Simulation summary

| crystal | space group | case | theory | formation energy [eV] |
|---|---|---|---|---|
| Ba2CaPbNb4O12 | Fmmm | neutral Nb-site vacancy, 40 atoms per supercell, pure elements as reference | PBEsol | 1.52 |